| Compound | Space group | Functional | Width of the hyperbolic range of photon energy [eV] | Chroma C* | Lightness L* | Redness a* | Yellowness b* | Least plasma energy over polarisations [eV] |
|---|---|---|---|---|---|---|---|---|
| hexagonal ScRh6SiP3 | P-6 | DFT (r2SCAN) | 0.00 | 4 | 77 | -3 | 3 | 2.02 |
| Zn8BN | P3m1 | DFT (r2SCAN) | 0.23 | 9 | 83 | 2 | 9 | 1.07 |
| monoclinic SrBiAs | P21/m | DFT (r2SCAN) | 1.46 | 16 | 81 | -2 | 15 | 1.08 |
| Zn3Te | Pm-3m | r2SCAN+rVV10 | 0.00 | 6 | 88 | 4 | 4 | 8.99 |